First-principles data

compound; space group; case; theory; remark; result; experiment
tetragonal Ba3HfO9Ti2; P4mm; [001] axis strained uniaxially by -1%; DFT-PBE; -; "energy relative to the unstrained cell 0.391 meV/atom; uniaxial stress, positive in tension -0.933 GPa"; -
orthorhombic CSi2; Imma; -; DFT-PBEsol; -; energy of formation 0.37 eV per atom; -
monoclinic CdPbTe2; C2/m; (001)-plane biaxial strain: -1.5%; DFT-PBEsol; -; "energy relative to the unstrained cell 3.472 meV/atom; mean in-plane stress, positive in tension -1.222 GPa"; -
MgAgAs-type AuHoSn; -; (001)-plane biaxial strain: +2%; DFT-PBEsol; -; net moment 1.23 μB per atom; -
rocksalt lanthanum monotelluride; Fm-3m; -; DFT-PBEsol; -; "density of states within about 0.2 eV of the Fermi level 0.683 states/eV per atom; mean Fermi velocity 6.760 10⁵ m/s; Drude plasma energy (mean over directions) 5.056 eV; resistivity times mean free path, ρλ (mean over directions) 13.63 10⁻¹⁶ Ω m²"; -
orthorhombic AsCaIZn; Pmm2; -; DFT-PBE; without LO-TO splitting; top optical phonon 273 cm⁻¹; -
cubic ordered Ba0.5Sr0.5F2; Fd-3m; -; DFT-PBE; -; "density 4.468 g/cm³; mean distance to the nearest neighbour 2.585 Å; lattice constant a 12.14 Å"; -
ZnCd2F2Br4; Pmmm; -; PET-MAD-S 1.6 (machine-learned potential); -; volume 28.7 Å³ per atom; -
metallic silver; -; -; DFT-PBE; -; bulk modulus 91 GPa; bulk modulus 103.6 GPa (fcc, 298 K)
MnRhNiSn; F-43m; +1% biaxial strain in the (111) plane; revPBE; -; net moment 1.09 μB per atom; unstrained MnRhNiSn (L2_1 Heusler, Fm-3m): saturation moment per atom 1.01 μB
Na2AgBi3S6; C2/m; -1% biaxial strain in the (001) plane; DFT-PBE; -; mean electron mass 0.24 electron masses; -
hexagonal Ti7V; P-6m2; -; MEAM (force field); -; bulk modulus 113 GPa; -
V2NbN3; P-3m1; -; DFT-PBE; -; density of states within about 0.2 eV of the Fermi level 0.723 states/eV per atom; -
monoclinic Nb2Se5; C2/m; -; DFT-PBE; doubtful; lowest optical phonon at the zone centre (negative if imaginary) -82.40 cm⁻¹; -
tetragonal Ba2O6RuTa; P4/mmm; -; rev-vdW-DF2; -; "density of states within about 0.2 eV of the Fermi level 0.350 states/eV per atom; spin polarisation near the Fermi level -19.79 %; largest spin moment on one atom 0.580 μB"; -
rhombohedral Al2LaLuO6; R3; (0001)-plane biaxial strain: +0.5%; DFT-PBE; -; volume 10.9 Å³ per atom; -
rhombohedral ErSe2Tl; R-3m; -; HSE03; -; net moment 0.75 μB per atom; -
monoclinic O6RuSnSr2; C2/m; -; SevenNet-l3i5 (machine-learned potential); without LO-TO splitting; top optical phonon 693 cm⁻¹; -
monoclinic CrNaNbS4; P2/m; -; DFT-PBE; -; volume 20.6 Å³ per atom; -
orthorhombic ordered PdIn0.5Al1.5; Fmm2; (100)-plane biaxial strain: +1%; MACE-MPA-0 (machine-learned potential); -; volume 17.5 Å³ per atom; -
trigonal S2TeZn3; P3m1; -; DFT-r2SCAN; -; volume 22.4 Å³ per atom; -
tetragonal Hf2LaO6Rb; P4/mmm; -; DFT-PBE; doubtful; hole mass (harmonic mean over directions) 1.676 m_e; -
WVC2; Pmm2; -2.25% biaxial strain in the (100) plane; vdW-DF-C09; -; "density of states within about 0.2 eV of the Fermi level 0.679 states/eV per atom; mean Fermi velocity 3.269 10⁵ m/s; energy relative to the unstrained cell 22.52 meV/atom; mean in-plane stress, positive in tension -17.59 GPa"; -
B2NAs; P-6m2; -; rev-vdW-DF2; -; "density 3.403 g/cm³; mean distance to the nearest neighbour 1.757 Å; lattice constant a 3.043 Å; lattice constant c 6.726 Å; mean distance from the As site to its 3 nearest neighbours 1.757 Å"; -
cubic diamond (carbon); -; at a pressure of 1.5 GPa; DFT-PBE; -; "Poisson's ratio (Hill average) 0.071; longitudinal speed of sound in a polycrystal 18.03 km/s; transverse speed of sound in a polycrystal 12.26 km/s; elastic Debye temperature 2228 K"; C (diamond, Fd-3m) at ambient pressure: Poisson's ratio 0.068 (from Voigt-averaged single-crystal constants), longitudinal speed of sound 18.2 km/s (298 K), transverse speed of sound 12.8 km/s, Debye temperature 2200 K (approximate value)
cubic ordered ZnTe0.75S0.25; P-43m; (001)-plane biaxial strain: -1.6%; DFT-PBE; -; calculated band gap 1.12 eV; -
monoclinic In2N5Sc2Y; Cm; (001)-plane biaxial strain: +1%; r²SCAN+rVV10; -; calculated smallest direct gap 1.746 eV; -
orthorhombic IrO4Ti; Cmmm; -; MACE-MPA-0 (machine-learned potential); -; lowest optical phonon at the zone centre (negative if imaginary) -174.2 cm⁻¹; -
AlGa5P6; Cm; +2% biaxial strain in the (100) plane; DFT-PBE; -; "longest distance from P to its first shell of neighbours 2.419 Å; strain normal to the (100) plane -0.818 %"; -
tetragonal MnNi6Pt; P4/mmm; at a pressure of 20 GPa; DFT-PBE; -; net moment 0.77 μB per atom; -
monoclinic GeO7SiY2; Cm; [001] axis strained uniaxially by -1%; HSE06@PBE; -; calculated band gap 6.16 eV; -
SiSn; P3m1; -0.5% biaxial strain in the (0001) plane; DFT-HSE06; -; calculated band gap 0.84 eV; -